DFT results

| crystal | space group | method | result |
|---|---|---|---|
| AgZn11Ga17 | Cm | r²SCAN | formation energy 0.10 eV per atom |
| Pd5AgAs | P4/mmm | r²SCAN | reflectance (450 nm) 53 %; reflectance (550 nm) 55 %; reflectance (633 nm) 58 %; reflectance (650 nm) 59 % |
| NaMn2CrCl8 | P2/m | r2SCAN+U shifted to the HSE06 gap | refractive index at 589 nm (along b) 1.97; refractive index at 589 nm (at 24° from a) 2.02; refractive index at 589 nm (at 23° from c) 2.04 |
| HfCu3Zn | P21/m | r²SCAN | permittivity at 633 nm (ε1) -8.5; permittivity at 633 nm (ε2) 18 |
| Co3Ga3Ge | R-3m | r²SCAN | shear modulus 76.3 GPa; Young's modulus 198 GPa; Poisson ratio 0.30; density 8.40 g/cm³; hydrostatic bulk modulus 163 GPa; universal anisotropy index 0.50 |
| RbLiCuF6 | Imma | r²SCAN | volume 13.7 Å³ per atom |
| C36H29N3O8 | P1 | r2SCAN+rVV10 | electrons per atom (filled shells, C 2p) 2.7; band centre from the valence band top (filled shells, C 2p) -4.80 eV; electrons per atom (filled shells, H 1s) 0.7; band centre from the valence band top (filled shells, H 1s) -5.15 eV; electrons per atom (filled shells, O 2p) 4.5; band centre from the valence band top (filled shells, O 2p) -3.56 eV |
| VRh4Pt3 | I4/mmm | r²SCAN | plasma frequency 5.16 eV; rms Fermi velocity 4.77 ×10⁵ m/s; resistivity times mean free path 9.41 ×10⁻¹⁶ Ω m²; lowest plasma frequency 3.80 eV; highest plasma frequency 5.73 eV; resistivity times mean free path along best axis 7.90 ×10⁻¹⁶ Ω m² |
| CaGeSe2 | P21/m | r2SCAN+rVV10 | nearest neighbours (Ge–Se) 2.64 Å; nearest neighbours (Ca–Se) 2.90 Å |
| Sr6PN2I3 | C2/m | r2SCAN+rVV10 | mean Bader basin volume (Sr) 19.9 Å³; mean Bader basin volume (P) 40.0 Å³; mean Bader basin volume (N) 24.6 Å³; mean Bader basin volume (I) 46.3 Å³ |
| Sc6Pt2S | P21/c | r²SCAN | formation energy -1.09 eV per atom |
| Cr3Te2S2 | C2/m | r²SCAN | mean Bader charge (Cr) 1.17 e; mean Bader charge (Te) -0.73 e; mean Bader charge (S) -1.03 e |
| Mg2Zr5O12 | P-1 | r²SCAN | elastic constant (C44) 90.5 GPa; elastic constant (C55) 86.2 GPa; elastic constant (C66) 96.6 GPa; elastic constant (C14) -18.1 GPa; elastic constant (C15) -8.6 GPa; elastic constant (C16) 6.7 GPa |
| ZnCr2(SeO3)4 | Pc | r2SCAN+U | theoretical band gap 2.65 eV |
| La2MnGe4 | Amm2 | r²SCAN | elastic constant (C55) 54.0 GPa; elastic constant (C66) 42.8 GPa |
| Tl2Hg(SeO3)2 | R-3m | r²SCAN | volume 17.4 Å³ per atom |
| HfTiGa2 | I41md | r²SCAN | formation energy -0.52 eV per atom |
| BaGdCl5 | C2/c | r2SCAN+rVV10 | mean Bader charge (Ba) 1.64 e; mean Bader charge (Gd) 2.12 e; mean Bader charge (Cl) -0.75 e |
| K2ThF6 | Immm | HSE06 | theoretical band gap 9.01 eV |
| C2H8N2 | P21/c | r2SCAN+rVV10 shifted to the HSE06 gap | refractive index at 589 nm (along b) 1.61; refractive index at 589 nm (nearly perpendicular to the ab plane) 1.62; refractive index at 589 nm (at 6° from a) 1.63 |
| Hf2Ni2AlSb | I-42d | r²SCAN | distance to the next valence band 0.00 eV |
| Ca5TaN4F2 | Amm2 | r²SCAN | field gradient Vzz (Ta) 1.69 ×10²¹ V/m²; field gradient's asymmetry (Ta) 0.67; quadrupole coupling size (Ta) 130 MHz; highest NQR line (Ta) 26.5 MHz; field gradient Vzz (F) 1.57 ×10²¹ V/m²; field gradient's asymmetry (F) 0.94 |
| KMnInF6 | P-31c | r2SCAN+U | Curie temperature 0.44 K; mean field temperature 0.58 K; Curie Weiss temperature 0.58 K; magnon bandwidth 0.083 meV; spin wave stiffness 0.33 meV Å²; exchange stiffness 0.00 pJ/m |
| C13H14N2O2 | P-1 | r2SCAN+rVV10 | mean Bader basin volume (C) 9.4 Å³; mean Bader basin volume (H) 6.4 Å³; mean Bader basin volume (O) 17.3 Å³; mean Bader basin volume (N) 12.2 Å³ |